DFT results

When InGa2AlSb4 (space group R3m) (-1% biaxial strain in the (11-20) plane) is calculated with PBE+D3, the energy relative to the unstrained cell is 1.880 meV/atom and the mean in-plane stress, positive in tension is -0.988 GPa.

We ran MACE-MPA-0 (machine-learned potential) on the cobalt nickel silicide Co2NiSi6 (space group P-3m1) (uniaxial strain ∥ [0001]: -2.4%) and found that its energy relative to the unstrained cell is 6.494 meV/atom and its uniaxial stress, positive in tension is -6.796 GPa.